{"formula": "cubic CeLi2In", "sg": "Fm-3m", "xc": "DFT-PBEsol", "magnetic moment [μB/atom]": 0.23}
{"formula": "tetragonal Ir5CoAl4", "sg": "P4/mmm", "xc": "OFR2", "magnetic moment [μB/atom]": 0.27}